With PBEsol on HSE06 geometries, we obtain for Cd on Ga's site next to Zn on Ga's site in zinc-blende GaP (F-43m) (charge -1, spin 1/2, about Cs symmetry, nucleus: P with 4 Ga at 2.36 to 2.37 Å, 7.55 Å from the atom with the most spin) (remark: the isotropic part lacks core polarization; in a test radical the isotropic part was over 25% off the all-electron value) an isotropic ³¹P hyperfine coupling a of 11.8 MHz and an axial ³¹P hyperfine coupling b (A∥ = a + 2b) of 11.0 MHz.
Calculations on In_P in ZB InP (charge +2, spin 1, about C3v symmetry, nucleus: P with 4 In at 2.54 to 2.59 Å, 3.99 Å from the atom with the most spin, mean of 3 alike) with PBEsol on HSE06 geometries (remark: the ground state is unsure; the isotropic part lacks core polarization; in a test radical the isotropic part was over 25% off the all-electron value) yield an isotropic ³¹P hyperfine coupling a of 24.0 MHz and an axial ³¹P hyperfine coupling b (A∥ = a + 2b) of 7.77 MHz.